{"formula": "wurtzite gallium mononitride", "sg": "P6_3mc, #186", "case": "Be–Si defect pair (Be_Ga–Si_Ga), charge 0, Cs symmetry", "xc": "HSE06 at r²SCAN's lattice", "⟨d(Si–N)⟩ over 4 N neighbors of the defect Si [Å]": 1.784, "⟨d(Be–N)⟩ over 3 N neighbors of the defect Be [Å]": 1.796}